Relaxed structures from a DFT study of Bi on Ge's site next to C on Ge's site in Ge (Fd-3m); at the measured lattice

They can include metastable forms, forms that only their symmetry keeps from distorting, and reference structures, such as a clean host or a free molecule. Many lattices were held, and may come from another functional. Learned potentials proposed many of the starting structures, and made any amorphous part.

A supercell with the defect (1 Bi, 1 C and 214 Ge atoms, charge -1), relaxed in r2SCAN:
216
Lattice="-16.9712 0.0001 0 -0.0001 16.9732 0 0 0 -16.9735" pbc="T T T"
Ge -1.791 9.293 -16.365
Ge -16.35 11.699 -16.356
Ge -16.269 0.69 -16.271
Ge -10.616 0.689 -16.275
Ge -4.937 0.704 -16.275
Ge -13.425 3.521 -16.26
Ge -7.757 3.549 -16.273
Ge -2.108 3.542 -16.262
Ge -10.587 6.359 -16.261
Ge -4.878 6.436 -16.286
Ge -7.759 9.199 -16.271
Ge -10.612 12.011 -16.263
Ge -4.945 12.042 -16.266
Ge -13.499 14.782 -16.275
Ge -7.771 14.843 -16.274
Ge -2.14 14.848 -16.263
Ge -16.231 6.344 -16.24
Ge -13.41 9.161 -16.233
Ge -3.414 10.617 -14.961
Ge -0.709 13.321 -14.956
Ge -12.014 2.105 -14.852
Ge -6.352 2.122 -14.865
Ge -0.699 2.114 -14.854
Ge -9.172 4.949 -14.852
Ge -3.523 4.967 -14.86
Ge -6.338 7.789 -14.861
Ge -9.18 10.606 -14.858
Ge -12.032 13.424 -14.856
Ge -14.855 16.246 -14.859
Ge -9.19 16.258 -14.866
Ge -14.831 4.926 -14.838
Ge -11.991 7.761 -14.833
Ge -0.664 7.763 -14.835
Ge -14.819 10.575 -14.832
Ge -6.366 13.429 -14.844
Ge -3.522 16.274 -14.843
Ge -7.779 0.709 -13.455
Ge -4.942 3.544 -13.453
Ge -4.879 9.214 -13.508
Ge -16.279 14.783 -13.506
Ge -10.614 14.846 -13.454
Ge -13.438 0.688 -13.441
Ge -2.115 0.709 -13.427
Ge -16.256 3.519 -13.431
Ge -10.599 3.53 -13.442
Ge -13.425 6.352 -13.424
Ge -7.758 6.37 -13.442
Ge -2.104 6.363 -13.436
Ge -16.232 9.168 -13.416
Ge -10.587 9.189 -13.432
Ge -13.428 12.007 -13.425
Ge -7.782 12.021 -13.433
Ge -2.117 12.019 -13.443
Ge -4.949 14.852 -13.444
Ge -6.325 10.606 -12.062
Ge -0.698 16.229 -12.058
Ge -14.845 2.105 -12.019
Ge -9.187 2.119 -12.03
Ge -3.528 2.135 -12.031
Ge -12.01 4.942 -12.014
Ge -6.348 4.957 -12.029
Ge -0.688 4.952 -12.024
Ge -14.831 7.766 -11.998
Ge -9.172 7.78 -12.022
Ge -3.523 7.788 -12.04
Ge -12.011 10.596 -12.023
Ge -0.693 10.6 -12.035
Ge -14.854 13.429 -12.039
Ge -9.206 13.433 -12.03
Ge -3.529 13.439 -12.036
Ge -12.024 16.252 -12.027
Ge -6.366 16.271 -12.038
Ge -16.271 0.688 -10.618
Ge -10.615 0.705 -10.617
Ge -4.953 0.717 -10.623
Ge -13.435 3.525 -10.598
Ge -7.778 3.547 -10.619
Ge -2.117 3.547 -10.618
Ge -16.256 6.359 -10.591
Ge -10.599 6.37 -10.603
Ge -4.942 6.38 -10.616
Ge -13.425 9.188 -10.593
Ge -7.757 9.201 -10.621
Ge -2.108 9.19 -10.615
Ge -16.261 12.013 -10.613
Ge -10.623 12.022 -10.613
Ge -4.944 12.024 -10.621
Ge -13.454 14.845 -10.614
Ge -2.119 14.847 -10.616
Ge -7.788 14.854 -10.624
Ge -12.024 2.113 -9.185
Ge -6.365 2.133 -9.205
Ge -0.708 2.133 -9.206
Ge -14.845 4.946 -9.177
Ge -9.187 4.957 -9.191
Ge -3.528 4.959 -9.206
Ge -12.015 7.779 -9.177
Ge -6.352 7.793 -9.194
Ge -0.7 7.782 -9.186
Ge -14.851 10.603 -9.189
Ge -9.201 10.613 -9.213
Ge -3.526 10.609 -9.208
Ge -12.036 13.432 -9.2
Ge -6.372 13.438 -9.212
Ge -0.704 13.432 -9.201
Ge -14.862 16.257 -9.192
Ge -9.202 16.266 -9.202
Ge -3.536 16.275 -9.211
Ge -13.455 0.703 -7.776
Ge -7.788 0.717 -7.789
Ge -2.126 0.722 -7.794
Ge -16.271 3.545 -7.76
Ge -10.615 3.545 -7.777
Ge -4.953 3.551 -7.789
Ge -13.439 6.368 -7.76
Ge -7.779 6.383 -7.781
Ge -2.115 6.355 -7.78
Ge -16.269 9.199 -7.762
Ge -10.616 9.202 -7.762
Ge -4.937 9.202 -7.776
Ge -13.438 12.013 -7.775
Ge -7.804 12.026 -7.801
Ge -2.121 12.02 -7.782
Ge -16.27 14.839 -7.77
Ge -10.626 14.853 -7.786
Ge -4.959 14.859 -7.798
Ge -14.862 2.12 -6.356
Ge -9.201 2.131 -6.365
Ge -3.536 2.139 -6.373
Ge -12.024 4.955 -6.35
Ge -6.366 4.966 -6.37
Ge -9.19 7.794 -6.357
Ge -3.522 7.771 -6.373
Ge -6.391 10.618 -6.399
Ge -14.846 13.422 -6.361
Ge -9.212 13.438 -6.374
Ge -3.549 13.445 -6.388
Ge -12.038 16.266 -6.364
Ge -6.372 16.277 -6.376
Ge -0.714 16.282 -6.381
Ge -0.697 4.985 -6.328
Ge -14.855 7.787 -6.345
Ge -12.055 10.6 -6.33
Ge -0.713 10.614 -6.348
Ge -10.626 0.714 -4.952
Ge -4.959 0.726 -4.958
Ge -7.788 3.552 -4.953
Ge -4.949 6.372 -4.951
Ge -5.009 12.051 -4.999
Ge -7.803 14.863 -4.962
Ge -2.155 14.885 -4.984
Ge -16.27 0.698 -4.938
Ge -13.454 3.542 -4.944
Ge -2.119 3.544 -4.946
Ge -16.279 6.434 -4.881
Ge -10.614 6.382 -4.945
Ge -13.499 9.202 -4.881
Ge -7.772 9.202 -4.942
Ge -2.14 9.191 -4.947
Ge -16.266 12.03 -4.935
Ge -10.621 12.02 -4.945
Ge -13.445 14.843 -4.942
Ge -3.635 10.601 -3.647
Ge -0.699 13.517 -3.616
Ge -12.035 2.128 -3.531
Ge -6.372 2.14 -3.537
Ge -0.705 2.129 -3.531
Ge -14.854 4.967 -3.528
Ge -9.205 4.958 -3.532
Ge -3.529 4.964 -3.538
Ge -12.032 7.783 -3.523
Ge -6.366 7.773 -3.527
Ge -9.201 10.607 -3.534
Ge -12.031 13.429 -3.528
Ge -6.397 13.449 -3.548
Ge -14.846 16.263 -3.521
Ge -9.212 16.275 -3.537
Ge -3.549 16.289 -3.543
Ge -0.709 7.884 -3.419
Ge -14.944 10.601 -3.423
Ge -13.438 0.703 -2.112
Ge -7.805 0.729 -2.125
Ge -2.121 0.71 -2.119
Ge -16.262 3.541 -2.112
Ge -10.622 3.541 -2.12
Ge -4.944 3.549 -2.123
Ge -13.428 6.352 -2.106
Ge -7.781 6.361 -2.12
Ge -2.117 6.371 -2.118
Ge -10.612 9.19 -2.11
Ge -4.944 9.194 -2.141
Ge -13.443 12.013 -2.113
Ge -7.788 12.02 -2.119
Ge -16.266 14.836 -2.13
Ge -10.621 14.846 -2.119
Ge -5.01 14.9 -2.15
Bi -1.942 11.798 -1.895
Ge -16.35 9.284 -1.798
Ge -14.851 2.118 -0.701
Ge -9.201 2.141 -0.712
Ge -3.526 2.135 -0.708
Ge -12.011 4.951 -0.695
Ge -6.324 4.989 -0.705
Ge -0.693 4.963 -0.699
Ge -14.819 7.76 -0.674
Ge -9.18 7.786 -0.705
Ge -3.414 7.888 -0.716
Ge -12.03 10.596 -0.695
Ge -6.347 10.616 -0.715
Ge -14.944 13.324 -0.701
Ge -9.201 13.435 -0.706
Ge -3.637 13.549 -0.699
Ge -12.055 16.231 -0.698
Ge -0.714 16.249 -0.713
Ge -6.391 16.301 -0.716
C -0.324 10.255 -0.354
